{"compound": "a-InZnO (In:Zn = 1:5)", "system": "Zn atom (bonded to 4 O; 2.54 Å from the defect) at an O vacancy holding two H (charge 0; as two H on metals; the missing O was bonded to 2 In and 2 Zn; nearest metals Zn at 1.9 Å, In at 2.2 Å, In at 2.5 Å, Zn at 2.7 Å and Zn at 3.6 Å)", "method": "DFT (r2SCAN)", "remark": "such values missed their lab check; a learned potential made the glass; the sign means little, as η is near 1", "⁶⁷Zn NQCC (C_Q) [MHz]": 20.6, "asymmetry η_Q of the quadrupole coupling tensor": 0.93}